rhombohedral Cd3HgSeTe3 [R3m, rhombohedral], (11-20) facet, 6.8-Å-thick slab by PBE => conduction band minimum below the vacuum level 3.6 eV
PbSb2O6-type calcium metaantimonate [P-31m, trigonal], (11-20) facet, 10.5-Å-thick slab by PBEsol => conduction band minimum below the vacuum level 5.4 eV
ordered Al0.5Ga0.5Te, Pb replacing Ga (Pb(Ga)) in a sheet, with 20% lead by PBEsol => conduction band minimum below the vacuum level 4.3 eV
CuPt-ordered Ga0.5Al0.5As, (11-20) facet, 4.0-Å-thick slab by BLYP => conduction band minimum below the vacuum level 3.2 eV
La3YO6 [P3m1], (11-20) surface, 7.7 Å film by PBEsol => conduction band minimum below the vacuum level 1.2 eV
orthorhombic bismuth phosphate [Cmcm, orthorhombic], (100) facet, 10.5-Å-thick slab by MS2 => conduction band minimum below the vacuum level 4.1 eV
rhombohedral Sb2SeTe2 [R3m, rhombohedral], two-dimensional crystal, 2-layer stack by r²SCAN+D4 (remark: doubtful) => conduction band minimum below the vacuum level 4.1 eV
ordered GaSe0.5S0.5, neutral Se vacancy (V(Se)) in a sheet, 36-atom supercell by r2SCAN (remark: doubtful) => conduction band minimum below the vacuum level 4.5 eV
SrCd2Sb2, thin (11-20)-oriented layer, thickness ≈ 9 Å, P substituted for the outermost Sb by PBE+D3(BJ) => conduction band minimum below the vacuum level 3.2 eV
Al3InGa2TeSe5, two-dimensional crystal by PBE (remark: doubtful) => conduction band minimum below the vacuum level 3.8 eV
Ge5S2Te3 [Cm], (010) surface, 8.0 Å film by PBEsol => conduction band minimum below the vacuum level 4.1 eV
InGaP2 [Pmn21], (100) surface, 6.0 Å film by PBE => conduction band minimum below the vacuum level 4.4 eV
beta-copper mercury iodide [I-42m, tetragonal], (101) facet, 5.6-Å-thick slab by PBEsol => conduction band minimum below the vacuum level 3.6 eV
Ga3PAsSb [Imm2], (100) surface, 8.2 Å film by WC => conduction band minimum below the vacuum level 4.1 eV
trigonal InGa5P3As3 [P31m, trigonal], (10-10) facet, 12.0-Å-thick slab by r2SCAN => conduction band minimum below the vacuum level 3.9 eV
matlockite-type PbFBr, (100) facet, 8.3-Å-thick slab by HSE06@PBE => conduction band minimum below the vacuum level 2.8 eV
monoclinic ordered Sn0.5Si2.5C [Cm, monoclinic], (010) facet, 3.6-Å-thick slab by r2SCAN => conduction band minimum below the vacuum level 4.2 eV
orthorhombic ordered Ge0.5Si0.5O2 [C2221, orthorhombic], (110) facet, 10.0-Å-thick slab by PBEsol => conduction band minimum below the vacuum level 4.5 eV
orthorhombic ordered Mg0.5Cd0.5F2 [Cmmm, orthorhombic], (100) facet, 7.0-Å-thick slab by LDA => conduction band minimum below the vacuum level 5.0 eV
Zn3SSe2 [Cmc21], (100) surface, 17.6 Å film by HSE06@PBE => conduction band minimum below the vacuum level 3.5 eV
hexagonal Ga3PAs2 [P63mc, hexagonal], (10-10) facet, 10.2-Å-thick slab by PBE+D3 => conduction band minimum below the vacuum level 3.9 eV
zincblende beryllium telluride, (110) facet, 5.9-Å-thick slab by HSE06@PBE => conduction band minimum below the vacuum level 4.0 eV
rhombohedral PbTiCl6 [R3, rhombohedral], two-dimensional crystal, 2-layer stack by PBE+D3(BJ) (remark: doubtful) => conduction band minimum below the vacuum level 5.7 eV
monoclinic antimony phosphate [P21/m, monoclinic], (010) facet, 18.2-Å-thick slab by PBE => conduction band minimum below the vacuum level 3.1 eV
orthorhombic copper(I) sulfate [Fddd, orthorhombic], two-dimensional crystal, 3-layer stack by vdW-DF2 => conduction band minimum below the vacuum level 4.4 eV
trigonal TlAlPAs [P3m1, trigonal], (11-20) facet, 10.3-Å-thick slab by HSE06+D3(BJ) => conduction band minimum below the vacuum level 4.1 eV
wurtzite zinc selenide [P63mc, hexagonal], (10-10) facet, 3.4-Å-thick slab by HSEsol => conduction band minimum below the vacuum level 3.0 eV [experimental value: ZnSe (F-43m): electron affinity 4.09 eV (300 K)]
α-cristobalite silica, (100) facet, 5.0-Å-thick slab by PW91 => conduction band minimum below the vacuum level 3.0 eV [experimental value: SiO2 (amorphous): electron affinity 0.9 eV (298 K)]
rhombohedral aluminum oxide [R3m, rhombohedral], (11-20) facet, 9.1-Å-thick slab by HSE06@PBE => conduction band minimum below the vacuum level 2.9 eV [experimental value: Al2O3 (amorphous): electron affinity 3 eV]
In2Al2Se3Te3, neutral Te-on-Se antisite (next to 1 Al and 2 In) in a sheet, 20-atom cell by PBEsol (remark: doubtful) => conduction band minimum below the vacuum level 4.9 eV
HfZr2TiS8 [Amm2], sheet, 2 layers by LDA (remark: doubtful) => conduction band minimum below the vacuum level 5.7 eV
SnGe4C [P3m1], (11-20) surface, 7.8 Å film by PBE => conduction band minimum below the vacuum level 4.2 eV